Calculated properties

The reaction AsH2C(CH3)3(g) + Cl* → AsHC(CH3)3* + HCl(g) (exchange with a surface group; the molecule's H atom bonds to the surface group's Cl atom, and the rest of the molecule stays on the surface) at a surface Ga atom on otherwise clean GaAs(110) surface (H on an adjacent As, 1.35 nm² surface cell) was studied in ωB97M-V//r2SCAN+rVV10 (remark: not checked against measurements), where its adsorption energy before reaction, E(adsorbed) − E(separated) equals -1.10 eV and its energy change on going from the separated reactants to the separated products equals 0.81 eV.
The reaction O-Zr(C5H5)(NMe2)2* + H2O → O-Zr(C5H5)(NMe2)(OH)* + HNMe2 (co-reactant's ligand exchange; following O-H* + ZrCp(NMe2)3 → O-Zr(C5H5)(NMe2)2* + HNMe2; the grafted Zr is bonded to two O of the surface) on amorphous InGaZnO₄ with 6.9×10¹⁴ OH/cm² (cell cross-section 1.16 nm² parallel to the surface) was studied in RPBE//r2SCAN+rVV10 (remark: not checked against measurements; one patch of a glass that a learned potential made), where its adsorption energy before reaction, E(adsorbed) − E(separated) equals -0.29 eV, its energy change on going from the separated reactants to the separated products equals 0.20 eV, its reaction energy from separated reactants to separated products, best site found equals -0.89 eV, its energy change from separated reactants to products still adsorbed on the surface equals -0.35 eV and its desorption energy E_des (gaseous product) equals 0.56 eV.
The reaction La-O-H* + SiH3(NiPr2) → La-O-SiH3* + HNiPr2 (next cycle's ligand exchange; following O-H* + LaCp3 → O-La(C5H5)2* + CpH and then O-La(C5H5)2* + H2O → O-La(C5H5)(OH)* + CpH and then O-La(C5H5)(OH)* + H2O → O-La(OH)2* + CpH; the grafted La is bonded to two O and two OH of the surface) on α-cristobalite SiO2(101) with 4.9 single silanols per nm² (1.63 nm² cell) was studied in HSE06-D3(BJ)//r2SCAN+rVV10 (remark: not checked against measurements; the reference surface relaxed to a lower form; the starting fragment isn't quite the equation's), where its E(pre-reaction complex) − E(surface) − E(gas-phase reactant) equals -1.17 eV, its final-state energy with the by-product desorbed, referenced to the isolated reactants equals -0.51 eV, its overall reaction energy at the most favourable site found (isolated reactants → isolated products) equals -0.71 eV, its relative energy of the adsorbed product state before desorption (separated reactants = 0) equals -1.34 eV and its desorption energy of the gaseous byproduct equals 0.83 eV.
Within r2SCAN+rVV10, the reaction Si3H8(g) → Si2H5* + SiH3* (dissociative adsorption) at two neighbouring top atoms (bare Si and bare Si) on otherwise hydrogen-covered silicon (111) surface (cell cross-section 1.15 nm² parallel to the surface) (remark: not checked against measurements) is found to have an adsorption energy before reaction, E(adsorbed) − E(separated) of -0.39 eV and a reaction energy relative to the separated reactants of -2.83 eV.
The reaction AlMe2(OiPr) → AlMe(OiPr)* + Me* (dissociative adsorption) on bare (10-10) surface of wurtzite ZnO (cell cross-section 1.34 nm² parallel to the surface) was studied in RPBE//r2SCAN+rVV10 (remark: not checked against measurements), where its adsorption energy before reaction, E(adsorbed) − E(separated) equals -1.44 eV and its reaction energy relative to the separated reactants equals -1.97 eV.
The reaction Si-N-H* + AlMe3 → Si-N-AlMe2* + CH4 (next cycle's ligand exchange; following N-H* + SiCl4 → N-SiCl3* + HCl and then N-SiCl3* + NH3 → N-SiCl2(NH2)* + HCl and then N-SiCl2(NH2)* + NH3 → N-SiCl(NH2)2* + HCl and then N-SiCl(NH2)2* + NH3 → N-Si(NH2)3* + HCl; the grafted Si is bonded to one NH of the surface) on β-Si3N4(0001) with 6.0 NH2 and 6.0 NH per nm² (1.50 nm² cell) was studied in HSE06-D3(BJ)//r2SCAN+rVV10 with a CCSD(T) cluster correction (remark: not checked against measurements), where its E(pre-reaction complex) − E(surface) − E(gas-phase reactant) equals -1.61 eV, its final-state energy with the by-product desorbed, referenced to the isolated reactants equals -2.16 eV, its relative energy of the adsorbed product state before desorption (separated reactants = 0) equals -2.27 eV and its desorption energy of the gaseous byproduct equals 0.11 eV.
The ligand transfer F* + Al(CH3)3 → CH3* + AlF(CH3)2, which hands CH3 to a top Al atom (originally bonded to 6 F; already with 1 CH3 in place of as many F) on 6-coordinate surface site on α-AlF₃(01-12) (simulation cell with a 1.92 nm² cross-section parallel to the surface) was studied in ωB97M-V//r2SCAN+rVV10 (remark: not checked against measurements), where its E_ads of the reactant prior to reaction (more negative = stronger binding) equals -1.81 eV.
The reaction AsH3(g) → AsH2* + H* (dissociative adsorption; AsH2 goes to the Ga atom and H to the Sb atom) at two bonded surface atoms (bare Ga and bare Sb) on clean GaSb(110) (1.58 nm² cell) was studied in HSE06-D3(BJ)//r2SCAN+rVV10 (remark: not checked against measurements), where its adsorption energy before reaction, E(adsorbed) − E(separated) equals -0.83 eV and its reaction energy relative to the separated reactants equals -0.38 eV.
Within HSE06-D3(BJ)//r2SCAN+rVV10, the reaction B(C2H5)3(g) → B(C2H5)2* + C2H5* (dissociative adsorption; B(C2H5)2 goes to the Al adatom and C2H5 to the Al rest atom) at an adatom and the nearest rest atom (bare Al and bare Al) on clean AlN(0001)-(2×2) surface with Al adatoms (calculated in a cell of 1.00 square nanometers) (remark: not checked against measurements) is found to have an E(pre-reaction complex) − E(surface) − E(gas-phase reactant) of -1.73 eV and a reaction energy relative to the separated reactants of -1.36 eV.
Within r2SCAN+rVV10, the ligand transfer F* + SiCl4 → Cl* + SiFCl3, which hands Cl to a top Ga atom (originally bonded to 3 N and 3 F) on GaN(0001), with three F for every four top Ga atoms (1.40 nm² cell) (remark: not checked against measurements; the polar slab has an unscreened field) is found to have an E_ads of the reactant prior to reaction (more negative = stronger binding) of -0.99 eV and a ΔE_r between separated reactants and separated products, surface in its lowest-lying structure found of -0.99 eV.
Within RPBE//r2SCAN+rVV10, the reaction H2S(g) → SH* + H* (dissociative adsorption; SH goes to the In atom and H to the Sb atom) at two bonded surface atoms (bare In and bare Sb) on clean InSb (110) (cell cross-section 1.80 nm² parallel to the surface) (remark: not checked against measurements) is found to have an adsorption energy before reaction, E(adsorbed) − E(separated) of -0.20 eV, a reaction energy relative to the separated reactants of 0.18 eV and an E_rxn at the most stable site found (product vs. separated reactants) of -0.09 eV.
The etch step (*Ge)GeH2(OH) + HF(g) → *GeH + GeH2F(OH)(g) (HF breaking the last Ge-Ge back bond) on slab of Ge(111) whose top-layer atoms are each capped with one H (computational cell spanning 1.25 nm² in the surface plane) was studied in r2SCAN+rVV10 (remark: not checked against measurements), where its E_ads = E(surface + reactant) − E(surface) − E(reactant) equals -0.55 eV, its ΣE(isolated products) − ΣE(isolated reactants) equals -0.08 eV, its relative energy of the adsorbed product state (separated reactants = 0) equals -0.34 eV and its desorption energy E_des of the volatile product equals 0.26 eV.
The ligand transfer Cl* + CF3COOH → CF3COO* + HCl, which hands CF3COO to a top Hf atom (originally bonded to 4 O and 3 Cl) on surface-chlorinated monoclinic HfO₂(-111) (Cl coverage: 9.2 atoms/nm²) (simulation cell with a 1.31 nm² cross-section parallel to the surface) was studied in HSE06-D3(BJ)//r2SCAN+rVV10 (remark: not checked against measurements; includes the strain of a crowded layer), where its E_ads of the reactant prior to reaction (more negative = stronger binding) equals -0.53 eV and its ΔE_r between separated reactants and separated products, surface in its lowest-lying structure found equals -0.26 eV.
The ligand transfer F* + SnCl4 → Cl* + SnFCl3, which hands Cl to the added Zr atom (originally bonded to 6 F) on β-ZrF4(100) with one added ZrF4 unit (1.54 nm² cell) was studied in r2SCAN+rVV10 (remark: not checked against measurements), where its E_ads of the reactant prior to reaction (more negative = stronger binding) equals -0.94 eV, its energy change of reaction, separated reactants to products after desorption equals 0.60 eV, its reaction energy with products still adsorbed, relative to the separated reactants equals -0.64 eV and its desorption energy of the product molecule equals 1.23 eV.
The reaction H2S(g) → SH* + H* (dissociative adsorption; SH goes to the In atom and H to the As atom) at a threefold atom at the trench's edge and the dimer atom that it bears (bare In and bare As) on clean InAs(001)(2×4)-β2 (cell cross-section 2.96 nm² parallel to the surface) was studied in rev-vdW-DF2//r2SCAN+rVV10 (remark: not checked against measurements), where its adsorption energy before reaction, E(adsorbed) − E(separated) equals -0.56 eV and its reaction energy relative to the separated reactants equals -0.69 eV.
Within RPBE//r2SCAN+rVV10, the reaction CCl4(g) → CCl3* + Cl* (dissociative adsorption; CCl3 goes to the Sb atom and Cl to the Al atom) at two bonded surface atoms (bare Al and bare Sb) on clean AlSb (110) (cell cross-section 1.61 nm² parallel to the surface) (remark: not checked against measurements) is found to have an adsorption energy before reaction, E(adsorbed) − E(separated) of 0.29 eV and a reaction energy relative to the separated reactants of -1.47 eV.
The ligand transfer Cl* + HBr → Br* + HCl, which hands Br to a top Cu atom (originally bonded to 3 Cl) on CuCl(110) facet (simulation cell with a 1.60 nm² cross-section parallel to the surface) was studied in rev-vdW-DF2//r2SCAN+rVV10 (remark: not checked against measurements; the whole slab distorted, so it may not be the real surface), where its E_ads of the reactant prior to reaction (more negative = stronger binding) equals -0.29 eV, its energy change of reaction, separated reactants to products after desorption equals -0.24 eV, its reaction energy with products still adsorbed, relative to the separated reactants equals -0.51 eV and its desorption energy of the product molecule equals 0.27 eV.
The reaction O-H* + Zr(MeCp)2Me(OMe) → O-Zr(MeCp)2(OMe)* + CH4 (first ligand exchange) on hydroxylated ZrO₂(-111) of the monoclinic phase, with 4.5 bridging OH groups per nm² (calculated in a cell of 1.33 square nanometers) was studied in HSE06-D3(BJ)//r2SCAN+rVV10 (remark: not checked against measurements; includes a rearrangement of the surface), where its E(pre-reaction complex) − E(surface) − E(gas-phase reactant) equals -2.05 eV.
The reaction H2O → OH* + H* (dissociative adsorption) on bare β-Ga2O3(010) (1.37 nm² cell) was studied in RPBE//r2SCAN+rVV10 (remark: not checked against measurements), where its adsorption energy before reaction, E(adsorbed) − E(separated) equals -1.03 eV, its reaction energy relative to the separated reactants equals -1.13 eV and its E_rxn at the most stable site found (product vs. separated reactants) equals -1.87 eV.
The etch step (*Ge)2(*GeH)Si(OH) + H2O(g) → (*Ge)2Si(OH)2 + *GeH2 (H2O breaking the Si-Ge dimer bond) on Si₀.₅Ge₀.₅(100) with each Si–Ge dimer capped by OH at Si and H at Ge, alternating sides along the row (Si center, neighbors before reaction O (1.66 Å), Ge (2.39 Å), Ge (2.39 Å) and Ge (2.46 Å), scission of the 2.46 Å bond, 1.22 nm² cell) was studied in HSE06-D3(BJ)//r2SCAN+rVV10 with a ωB97M-V cluster correction (remark: not checked against measurements; one random arrangement of the alloy), where its E_ads = E(surface + reactant) − E(surface) − E(reactant) equals -0.54 eV and its reaction energy from separated reactants to product equals -1.00 eV.
The ligand transfer F* + AlCl(CH3)2 → Cl* + AlF(CH3)2, which hands Cl to a top In atom (originally bonded to 3 O and 3 F) on fluorine-terminated bixbyite-type In₂O₃(111) with a F surface density of 3.4 nm⁻² (simulation cell with a 1.78 nm² cross-section parallel to the surface) was studied in RPBE//r2SCAN+rVV10 (remark: not checked against measurements; the reagent may bind far more strongly at the surface's O), where its E_ads of the reactant prior to reaction (more negative = stronger binding) equals -1.17 eV.
The reaction Ti(OiPr)4 → Ti(OiPr)3* + OiPr* (dissociative adsorption) on adsorbate-free TiN(100) (cell cross-section 1.16 nm² parallel to the surface) was studied in r2SCAN+rVV10 (remark: not checked against measurements), where its adsorption energy before reaction, E(adsorbed) − E(separated) equals -4.51 eV.
The etch step (*C)2(*CH)CH + H(g) → (*C)(*CH)CH2 + *C• (H• breaking the C-C back bond) on H-terminated diamond(100)-(2×1) with one H per dimer atom (simulation cell with a 1.01 nm² cross-section parallel to the surface) was studied in ωB97M-V//r2SCAN+rVV10 (remark: not checked against measurements), where its E_ads of the reactant prior to reaction (more negative = stronger binding) equals 0.07 eV and its reaction energy from the separated reactants to the product equals 0.76 eV.
Within rev-vdW-DF2//r2SCAN+rVV10, the ligand transfer O* + COCl2 → O-COCl* + Cl*, which hands Cl to a top Mg atom (originally bonded to 5 O) on clean (100) surface of MgO (simulation cell with a 1.41 nm² cross-section parallel to the surface) (remark: not checked against measurements) is found to have an E_ads of the reactant prior to reaction (more negative = stronger binding) of -0.37 eV and a reaction energy from the separated reactants to the product of -1.22 eV.